Computed values

When rhombohedral H<sub>2</sub>HfSe (R3m) (biaxial ε<sub>∥</sub> = -2.25%, (0001) plane) is calculated with mBJ, the computed band gap is 1.46 eV.
When Sc2InN (P63/mmc) (on the lattice of Y2InN) is calculated with DFT (r2SCAN), the mean nearest-neighbour distance is 2.624 angstrom and the average nearest-neighbor distance at the 3-coordinate Sc site is 2.361 angstrom.
When monoclinic CdCu<sub>2</sub>GeSeTe<sub>3</sub> (Cm) (biaxial ε<sub>∥</sub> = -0.75%, (001) plane) is calculated with HSE03+SOC, the computed lowest direct band-gap energy E<sub>dir</sub> is 0.380 eV.
When orthorhombic ordered Mg<sub>0.25</sub>Zn<sub>0.75</sub>S<sub>0.25</sub>Te<sub>0.75</sub> (Pmm2) is calculated with DFT (r2SCAN), the mean interatomic distance between zinc and its 4 nearest neighbouring atoms is 2.597 angstrom.
When cubic H<sub>6</sub>Li<sub>2</sub>Pt (Fm-3m) (biaxial ε<sub>∥</sub> = +3.6%, (001) plane) is calculated with DFT-LDA, the lowest q = 0 optical phonon frequency ν<sub>opt</sub> (minus sign if imaginary) is 151.5 cm^-1, the one-third of the trace of the high-frequency dielectric tensor is 4.525, the mean long-wavelength refractive index is 2.127 and the signed birefringence (n<sub>ε</sub> − n<sub>ω</sub>) is 0.002.
When AuPd2In3 (P4/mmm) is calculated with DFT (PBEsol), the mean atomic volume is 17.9 A^3/atom.
We ran GW (G₀W₀@PBE) on cubic Ca<sub>2</sub>H<sub>6</sub>Ru (Fm-3m) (at the lattice parameters of Sr<sub>2</sub>RuH<sub>6</sub>) and found that its computed band gap is 3.68 eV.
We ran HISS on monoclinic Au<sub>5</sub>Ir<sub>2</sub> (C2/m) and found that its DOS within ~0.2 eV of E<sub>F</sub> is 0.383 states/eV per atom.